First-principles data

rev-vdW-DF2 on r2SCAN+rVV10 geometries gives one N2 molecule in amorphous-phase HfAl2O5 (remark: not checked against measurements; a learned potential made the glass; for the intact gas, which may also react with the glass; in some cells counted from a lower form of the glass, or the gas is partly an ion, which semilocal DFT favours, or one of the path's saddles is unconfirmed, so the barrier may be too low, or a lower path may be missing, or the gas reacts beyond the saddle) an energy barrier for diffusion along the easiest path through the glass (highest point minus lowest-energy site, median of 5 supercells) of 3.68 eV.
rev-vdW-DF2 on r2SCAN+rVV10 geometries predicts that one NH3 molecule in amorphous SiCN:H with a hydrogen content of 21 at.% (simulation cell Si46N32C26H28) (at one cell's bottleneck, in a ring of 10 Si, 6 C and 4 N atoms, centred 1.79 Å from the nearest atom of the undisturbed glass, closest contact H to N 1.85 Å) (remark: not checked against measurements; the glass is a bond-switching model; for the intact gas, which may also react with the glass; counted from a lower form of the glass) has a migration energy Em (deepest site to the peak of the lowest-barrier path across the glass) of 2.10 eV.